{"formula": "zinc-blende InP", "sg": "F-43m", "case": "(110) surface, 12.5 Å film", "lab value": "surface energy 0.86 J/m² (single crystal, (110) face, indentation bend fracture)", "xc": "GGA-PBEsol", "specific surface energy [J/m2]": 0.69}
{"formula": "Mo2Ti2CN", "sg": "I-4m2", "case": "(100) surface, film 4.2 angstroms in thickness", "xc": "r²SCAN", "specific surface energy [J/m2]": 1.90}
{"formula": "FeCo", "sg": "Cmmm", "case": "(100) surface, film 8.5 angstroms in thickness", "xc": "r²SCAN", "remark": "doubtful: it includes the strain energy of another functional's geometry", "specific surface energy [J/m2]": 2.76}
{"formula": "MoZrLi2O6", "sg": "R-3", "case": "(11-20) surface, film 5.1 angstroms in thickness", "xc": "vdW-DF2", "remark": "doubtful: it includes the strain energy of another functional's geometry", "specific surface energy [J/m2]": 0.44}
{"formula": "zinc blende gallium antimonide", "sg": "F-43m", "case": "(110) surface, film 13.2 angstroms in thickness", "xc": "PET-OMat-S (machine-learned potential)", "specific surface energy [J/m2]": 0.44}
{"formula": "CaF2-type cobalt disilicide", "case": "(111) surface, film 12.4 angstroms in thickness", "xc": "SevenNet-l3i5 (machine-learned potential)", "specific surface energy [J/m2]": 1.34}
{"formula": "InGaZnO4", "sg": "R3m", "case": "(11-20) surface, 8.2 Å film", "xc": "r²SCAN", "specific surface energy [J/m2]": 1.25}
{"formula": "Ni3Sb", "sg": "Pmmn", "case": "(100) surface, film 4.3 angstroms in thickness", "xc": "vdW-DF2", "remark": "doubtful: it includes the strain energy of another functional's geometry", "specific surface energy [J/m2]": 0.78}
{"formula": "CuPt-ordered InP0.5As0.5", "case": "(11-20) surface, film 8.5 angstroms in thickness", "xc": "GGA-PBEsol", "specific surface energy [J/m2]": 0.59}
{"formula": "zinc blende gallium arsenide", "sg": "F-43m", "case": "(110) surface, film 6.1 angstroms in thickness", "lab value": "surface energy 0.76 J/m² (single crystal, (110) face, double cantilever beam)", "xc": "PBE+D3(BJ)", "remark": "doubtful: it includes the strain energy of another functional's geometry", "specific surface energy [J/m2]": 0.84}
{"formula": "CrW2NbP2", "sg": "P4mm", "case": "(110) surface, film 4.5 angstroms in thickness", "xc": "PBE+rVV10L", "remark": "doubtful: it includes the strain energy of another functional's geometry", "specific surface energy [J/m2]": 2.01}
{"formula": "cassiterite (tin dioxide)", "case": "(100) surface, film 11.9 angstroms in thickness", "xc": "GGA-PBEsol", "specific surface energy [J/m2]": 1.30}
{"formula": "bcc molybdenum", "case": "(110) surface, film 13.4 angstroms in thickness", "lab value": "Mo (Im-3m): mean surface energy 1.96 J/m² (solid at melting point)", "xc": "spline MEAM (force field)", "specific surface energy [J/m2]": 2.62}
{"formula": "PNbS4", "sg": "I-4", "case": "(100) surface, film 14.1 angstroms in thickness", "xc": "revPBE", "remark": "doubtful: it includes the strain energy of another functional's geometry", "specific surface energy [J/m2]": -0.24}
{"formula": "RuCoPtNi", "sg": "P4mm", "case": "(110) surface, 5.6 Å film", "xc": "r²SCAN", "remark": "doubtful: it includes the strain energy of another functional's geometry", "specific surface energy [J/m2]": 2.44}
{"formula": "magnesium oxide (MgO)", "sg": "Fm-3m", "case": "(001) surface, film 12.7 angstroms in thickness", "lab value": "surface energy 1.2 J/m² ((001) face, extrapolated to 0 K, cleavage or contact angle)", "xc": "DFT-LDA", "specific surface energy [J/m2]": 1.17}
{"formula": "BeCo2Ti", "sg": "Fm-3m", "case": "(110) surface, film 7.9 angstroms in thickness", "xc": "MACE-MPA-0 (machine-learned potential)", "specific surface energy [J/m2]": 2.27}
{"formula": "TiPtGe2", "sg": "Pmc21", "case": "(010) surface, 12.9 Å film", "xc": "GGA-PBE", "specific surface energy [J/m2]": 1.25}
{"formula": "LuInO3", "sg": "C2/m", "case": "(100) surface, 17.5 Å film", "xc": "PBE+D4", "remark": "doubtful: it includes the strain energy of another functional's geometry", "specific surface energy [J/m2]": 1.19}
{"formula": "NbRu2Al", "sg": "Fm-3m", "case": "(110) surface, 6.6 Å film", "xc": "SevenNet-l3i5 (machine-learned potential)", "specific surface energy [J/m2]": 2.28}
{"formula": "ordered Sn0.5Ge0.5O2", "sg": "Cmmm", "case": "(010) surface, film 6.6 angstroms in thickness", "xc": "r²SCAN", "remark": "doubtful: it includes the strain energy of another functional's geometry", "specific surface energy [J/m2]": 1.16}
{"formula": "PtLi2Sb", "sg": "F-43m", "case": "(110) surface, film 13.5 angstroms in thickness", "xc": "GGA-PBEsol", "remark": "doubtful: it includes the strain energy of another functional's geometry", "specific surface energy [J/m2]": 0.85}
{"formula": "NbTiZrN3", "sg": "Imm2", "case": "(010) surface, film 8.8 angstroms in thickness", "xc": "PET-OMAD-S (machine-learned potential)", "specific surface energy [J/m2]": 1.24}
{"formula": "Al5PAs4", "sg": "Imm2", "case": "(100) surface, 4.0 Å film", "xc": "RPBE", "remark": "doubtful: it includes the strain energy of another functional's geometry", "specific surface energy [J/m2]": 0.55}
{"formula": "rock-salt NaBr", "sg": "Fm-3m", "case": "(001) surface, 5.9 Å film", "lab value": "surface energy 0.178 J/m² ((001) face, extrapolated to 0 K, cleavage or contact angle)", "xc": "GGA-PBE", "remark": "doubtful: it includes the strain energy of another functional's geometry", "specific surface energy [J/m2]": 0.10}
{"formula": "Al4TiLa", "sg": "P6/mmm", "case": "(11-20) surface, film 6.7 angstroms in thickness", "xc": "r²SCAN", "specific surface energy [J/m2]": 1.16}
{"formula": "CsCl-type CoBe", "case": "(110) surface, film 10.9 angstroms in thickness", "xc": "MACE-MPA-0 (machine-learned potential)", "specific surface energy [J/m2]": 2.70}
{"formula": "CoAg", "sg": "P-6m2", "case": "(11-20) surface, 5.3 Å film", "xc": "SevenNet-l3i5 (machine-learned potential)", "specific surface energy [J/m2]": 1.15}
{"formula": "β-pentalithium aluminate", "case": "(010) surface, film 12.8 angstroms in thickness", "xc": "TPSS", "remark": "doubtful: it includes the strain energy of another functional's geometry", "specific surface energy [J/m2]": 0.95}
{"formula": "Nb2Mo3", "sg": "C2/m", "case": "(001) surface, 13.7 Å film", "xc": "r²SCAN", "specific surface energy [J/m2]": 3.01}
{"formula": "titanium monoselenide (TiSe)", "sg": "Pnma", "case": "(001) surface, film 12.3 angstroms in thickness", "xc": "GGA-PBE", "remark": "doubtful: it includes the strain energy of another functional's geometry", "specific surface energy [J/m2]": 1.33}
{"formula": "NiCrTe2", "sg": "P-3m1", "case": "(11-20) surface, film 6.0 angstroms in thickness", "xc": "GGA-PBE", "remark": "doubtful", "specific surface energy [J/m2]": 0.51}